Simulation summary

Formula & Case & Method & Remark & log10(k$_{max}$ / s⁻¹) at 300 °C in 100 Pa N$_{2}$, with k$_{max}$ an upper bound on the rate constant \\
\hline
gas-phase reaction TaCl4 → TaCl3 + Cl & - & a collision-limit estimate on r2SCAN-D4//PBE0-D3(BJ) with Lindemann falloff & not checked against measurements; a ground state's spin is unsure & -23.2 \\
gas-phase reaction Ta((CH3)3CN)(N(CH3)2)3 → Ta((CH3)3CN)(CH3NCH2)(N(CH3)2) + HN(CH3)2 & - & transition-state theory on ωB97M(2)//PBE0-D3(BJ) with Lindemann falloff & the same calculation in ωB97M-V missed its lab check on main-group rates; the saddle lies below the separated products & -4.8 \\
gas-phase reaction Al(CH3CH(CH2)CH3)I2 → Al(CH3CH(CH2)CH3)I + I & - & a collision-limit estimate on PBE0-D3(BJ) with Lindemann falloff & not checked against measurements & -13.6 \\
gas-phase reaction CH3C(CH2)NCH2 → CH3CCH2 + CH2N & - & a collision-limit estimate on ωB97M(2)//PBE0-D3(BJ) with Lindemann falloff & not checked against measurements & -13.6 \\
the gas-phase reaction Ru(MeCp)2 → Ru(MeCp) + MeCp & - & a collision-limit estimate on ωB97M(2)//PBE0-D3(BJ) with Lindemann falloff & not checked against measurements; far from the other functionals & -34.7 \\
gas-phase reaction AlH2(EtCp) → AlH + EtCpH & EtCpH: 1-ethylcyclopentadiene & transition-state theory on ωB97M(2)//PBE0-D3(BJ) with Lindemann falloff & the same calculation in ωB97M-V missed its lab check on main-group rates; a bond opens before this saddle, over an unknown barrier & -6.2 \\
the gas-phase reaction TaCl3 → TaCl2 + Cl & - & a collision-limit estimate on CCSD(T)//PBE0-D3(BJ) with Lindemann falloff & not checked against measurements; a ground state's spin is unsure; the products need a change of spin & -27.9 \\
gas-phase reaction CH2CCHCCH → CHCCHCCH + H & - & a collision-limit estimate on r2SCAN-D4//PBE0-D3(BJ) with Lindemann falloff & not checked against measurements & -14.2 \\
gas-phase reaction Al(CH3)ClI → Al(CH3)I + Cl & - & a collision-limit estimate on r2SCAN-D4//PBE0-D3(BJ) with Lindemann falloff & not checked against measurements & -27.5 \\
the gas-phase reaction Ir(hfac)(CO)2 → Ir(hfac)(CO) + CO & hfac: hexafluoroacetylacetonate & a collision-limit estimate on r2SCAN-D4//PBE0-D3(BJ) with Lindemann falloff & not checked against measurements & -9.8 \\
gas-phase reaction Al(EtCp)Cl2 → Al(EtCp)Cl + Cl & - & a collision-limit estimate on ωB97M(2)//PBE0-D3(BJ) with Lindemann falloff & not checked against measurements & -26.0 \\
gas-phase reaction ZrF3 → ZrF2 + F & - & a collision-limit estimate on ωB97M(2)//PBE0-D3(BJ) with Lindemann falloff & not checked against measurements; a ground state's spin is unsure & -46.5 \\
the gas-phase reaction cyclo[C(CH(CH3)2)CH2CH2C(CH3)CHCH] → cyclo[C(CH3)CH2CH2C(CHCH3)CHCH] + CH3 & - & a collision-limit estimate on r2SCAN-D4//PBE0-D3(BJ) with Lindemann falloff & not checked against measurements & -2.1 \\
gas-phase reaction SiH3CH2CHCH2 → SiH3CHCHCH2 + H & - & a collision-limit estimate on ωB97M(2)//PBE0-D3(BJ) with Lindemann falloff & not checked against measurements & -16.2 \\
gas-phase reaction SiH2(CH3)2 → SiH2CH3 + CH3 & - & a collision-limit estimate on r2SCAN-D4//PBE0-D3(BJ) with Lindemann falloff & not checked against measurements & -12.9 \\
gas-phase reaction WO2F → WOF + O & - & a collision-limit estimate on ωB97M(2)//PBE0-D3(BJ) with Lindemann falloff & not checked against measurements & -48.9 \\
gas-phase reaction Mo((CH3)3CN)2(N(CH3)2)2 → Mo((CH3)3CN)(N(CH3)2)2 + (CH3)3CN & - & a collision-limit estimate on ωB97M(2)//PBE0-D3(BJ) with Lindemann falloff & not checked against measurements; a ground state's spin is unsure; a species has a lower, rearranged form; the products need a change of spin & -23.9 \\
gas-phase reaction NbCl3 → NbCl2 + Cl & - & a collision-limit estimate on r2SCAN-D4//PBE0-D3(BJ) with Lindemann falloff & not checked against measurements & -24.9 \\
the gas-phase reaction MoOF2 → MoOF + F & - & a collision-limit estimate on ωB97M-V//PBE0-D3(BJ) with Lindemann falloff & not checked against measurements & -35.3 \\
the gas-phase reaction WOI4 → WOI3 + I & - & a collision-limit estimate on r2SCAN-D4//PBE0-D3(BJ) with Lindemann falloff & not checked against measurements & 2.7 \\
gas-phase reaction cyclo[C(CH3)CH2CH2CHCHCH] → cyclo[C(CH3)CHCH2CHCHCH] + H & - & a collision-limit estimate on ωB97M-V//PBE0-D3(BJ) with Lindemann falloff & not checked against measurements & -12.2 \\
the gas-phase reaction SiCl3F → SiCl2F + Cl & - & a collision-limit estimate on r2SCAN-D4//PBE0-D3(BJ) with Lindemann falloff & not checked against measurements & -24.9 \\
gas-phase reaction MoO3 → MoO2 + O & - & a collision-limit estimate on ωB97M(2)//PBE0-D3(BJ) with Lindemann falloff & not checked against measurements & -39.5 \\
gas-phase reaction Al(CH3CH(CH2)CH3)2(N(CH3)2) → Al(CH3CH(CH2)CH3)(N(CH3)2) + CH3CH(CH2)CH3 & - & a collision-limit estimate on ωB97M-V//PBE0-D3(BJ) with Lindemann falloff & not checked against measurements & -10.9 \\